According to DFT-r2SCAN, intermetallic La4YCu5 [P4/mmm, No. 123] has a density of electronic states g(E) within roughly 0.4 eV on either side of the Fermi level of 0.877 states/eV per atom.
At the AM05 level, hafnium cobalt nickel silicide (Hf3Co2Ni2Si5) [Pmm2, No. 25] shows a density of electronic states g(E) within roughly 0.4 eV on either side of the Fermi level of 0.584 states/eV per atom.
At the DFT-HSE06 level, iridium aluminum silicide (IrAl6Si2) [P31m, No. 157] shows a density of electronic states g(E) within roughly 0.4 eV on either side of the Fermi level of 0.179 states/eV per atom.
At the DFT-HSE06 level, La2Lu2Te2SeS [P2/m, No. 10] shows a density of electronic states g(E) within roughly 0.4 eV on either side of the Fermi level of 0.342 states/eV per atom, a Voigt–Reuss–Hill shear modulus of 31.90 GPa, a modulus of elasticity (Hill average) of 83.08 GPa, a ΔE_mix vs. P2/m La4Te2SeS and P2/m Lu4Te2SeS of 60.01 meV/atom, a Poisson's ratio (Voigt–Reuss–Hill average) of 0.302 and a polycrystalline longitudinal sound velocity of 3.861 km/s.
According to DFT-r2SCAN, Fe substituting for V in a sheet of TiV2Se6 (1 in 6) (remark: doubtful) has a density of electronic states g(E) within roughly 0.4 eV on either side of the Fermi level of 0.328 states/eV per atom, a spin polarisation of the electronic states near the Fermi level of 43.02 %, a total magnetization of the cell of 4.036 μ_B and a maximum spin magnetic moment on a single atom of 1.480 μ_B.
At the DFT-r2SCAN level, a neutral S self-interstitial in copper zinc chromium sulfide (CuZnCr4S8) [F222, No. 22] (calculated in a cell of 28 atoms) shows a density of electronic states g(E) within roughly 0.4 eV on either side of the Fermi level of 0.267 states/eV per atom, a spin polarisation of the electronic states near the Fermi level of 67.18 %, a total magnetization of the cell of 22 μ_B and a maximum spin magnetic moment on a single atom of 2.853 μ_B.
According to DFT-r2SCAN, Cr5P4 [I4/m] has a density of electronic states g(E) within roughly 0.4 eV on either side of the Fermi level of 0.534 states/eV per atom.
At the HSEsol level, a Zn substitutional on Sn (6-fold site) in intermetallic LaRuSn3 [I4mm, No. 107] (1/15 substitution) shows a density of electronic states g(E) within roughly 0.4 eV on either side of the Fermi level of 0.352 states/eV per atom.
At the DFT-r2SCAN level, neutral B in an interstitial position in barium copper phosphide (Ba3Cu4P4) [P-3m1, No. 164] (calculated in a cell of 33 atoms) shows a density of electronic states g(E) within roughly 0.4 eV on either side of the Fermi level of 0.280 states/eV per atom.
According to optPBE-vdW, Cr substituting for W in MnWN2 [P63/mmc] (1 in 8) has a density of electronic states g(E) within roughly 0.4 eV on either side of the Fermi level of 0.463 states/eV per atom, a spin polarisation of the electronic states near the Fermi level of -4.94 % and a maximum spin magnetic moment on a single atom of 2.250 μ_B.
According to DFT-r2SCAN, intermetallic Rh3Sn4 [P-1, No. 2] has a density of electronic states g(E) within roughly 0.4 eV on either side of the Fermi level of 0.482 states/eV per atom.
At the DFT-r2SCAN level, Sn substituting for Ga in YPd8Ga4 [C2/m] (1 in 8) shows a density of electronic states g(E) within roughly 0.4 eV on either side of the Fermi level of 0.396 states/eV per atom.
At the DFT-r2SCAN level, Ti6Mo2SiC3 [C2, No. 5] shows a density of electronic states g(E) within roughly 0.4 eV on either side of the Fermi level of 0.579 states/eV per atom.
According to DFT-r2SCAN, a Bi substitutional on Ge in La3GeS2 [P-3m1, No. 164] (1/4 substitution) has a density of electronic states g(E) within roughly 0.4 eV on either side of the Fermi level of 0.418 states/eV per atom.
According to TM, intermetallic V2Mo2Al3 [R-3m, No. 166] has a density of electronic states g(E) within roughly 0.4 eV on either side of the Fermi level of 0.623 states/eV per atom.
According to r2SCAN+SOC, intermetallic Pd8TaIn7 [Fd-3m, No. 227] (well-separated dopants) has a density of electronic states g(E) within roughly 0.4 eV on either side of the Fermi level of 0.471 states/eV per atom.
At the DFT-HSE06 level, neutral Sc on the K site in potassium scandium ruthenium oxide (K2ScRuO6) [Fm-3m, No. 225] (calculated in a cell of 40 atoms) shows a density of electronic states g(E) within roughly 0.4 eV on either side of the Fermi level of 0.321 states/eV per atom.
According to HSE12s, TiIr2Ga [I4/mmm] has a density of electronic states g(E) within roughly 0.4 eV on either side of the Fermi level of 0.186 states/eV per atom.
According to DFT-PBEsol, Mn3Al5 [P4/mmm] has a density of electronic states g(E) within roughly 0.4 eV on either side of the Fermi level of 0.738 states/eV per atom, a spin polarisation of the electronic states near the Fermi level of -67.66 % and a maximum spin magnetic moment on a single atom of 1.438 μ_B.
At the DFT-r2SCAN level, a neutral missing Y atom (next to 2 Bi, 1 Si and 3 Te) in Y8SiBi3Te4 [R-3m, No. 166] (calculated in a cell of 32 atoms) shows a density of electronic states g(E) within roughly 0.4 eV on either side of the Fermi level of 0.262 states/eV per atom.
According to DFT-r2SCAN, a Pb substitutional on In in platinum indium phosphide (Pt8In2P) [Cmmm, No. 65] (1/6 substitution) has a density of electronic states g(E) within roughly 0.4 eV on either side of the Fermi level of 0.396 states/eV per atom.
According to HSEsol, an In substitutional on Zn (4-fold site) in intermetallic CaZn3Al [I4mm, No. 107] (1/15 substitution) has a density of electronic states g(E) within roughly 0.4 eV on either side of the Fermi level of 0.342 states/eV per atom.
According to DFT-PBEsol, Ni3PtS4 [Fmmm] has a density of electronic states g(E) within roughly 0.4 eV on either side of the Fermi level of 0.481 states/eV per atom and a ΔE_mix vs. P42/mmc PtS and P42/mmc NiS of 6.809 meV/atom.
According to M06-SX, a Ti substitutional on Sc in intermetallic ScPtAu [I4mm, No. 107] (with 20% titanium) has a density of electronic states g(E) within roughly 0.4 eV on either side of the Fermi level of 0.327 states/eV per atom.
At the DFT-r2SCAN level, intermetallic V3W [Immm, No. 71] shows a density of electronic states g(E) within roughly 0.4 eV on either side of the Fermi level of 1.261 states/eV per atom.
At the DFT (LDA) level, barium lanthanum oxide (Ba3LaO4) [Pmn21, No. 31] shows a density of electronic states g(E) within roughly 0.4 eV on either side of the Fermi level of 0.437 states/eV per atom.
According to DFT (LDA), a neutral missing In atom (8-fold site) in intermetallic Y3In4 [R-3, No. 148] (calculated in a cell of 28 atoms) has a density of electronic states g(E) within roughly 0.4 eV on either side of the Fermi level of 0.714 states/eV per atom.
At the OFR2 level, Sb substituting for S (site 1 of 2) in 4Hb-TaS2 [P63/mmc] (1 in 24) shows a density of electronic states g(E) within roughly 0.4 eV on either side of the Fermi level of 0.523 states/eV per atom.
According to TM, a Co substitutional on Pd in intermetallic PdAl2 [Fm-3m, No. 225] (1/8 substitution) has a density of electronic states g(E) within roughly 0.4 eV on either side of the Fermi level of 0.430 states/eV per atom.
According to r2SCAN+D3(BJ)-ATM, intermetallic Y3Sn7 [Cmmm, No. 65] has a density of electronic states g(E) within roughly 0.4 eV on either side of the Fermi level of 0.370 states/eV per atom.
According to DFT-r2SCAN, indium chromium vanadium telluride (InCr3VTe8) [R3m, No. 160] has a density of electronic states g(E) within roughly 0.4 eV on either side of the Fermi level of 0.314 states/eV per atom, a spin polarisation of the electronic states near the Fermi level of 74.78 % and a maximum spin magnetic moment on a single atom of 3.257 μ_B.
According to DFT-HSE06, an Y substitutional on Hf (next to 12 Fe, 3 Hf and 1 Ta) in intermetallic Hf2ZrTaFe8 [P3m1, No. 156] (with 25% yttrium) has a density of electronic states g(E) within roughly 0.4 eV on either side of the Fermi level of 0.336 states/eV per atom, a spin polarisation of the electronic states near the Fermi level of 30.36 %, a total magnetization of the cell of 33.02 μ_B and a maximum spin magnetic moment on a single atom of 3.014 μ_B.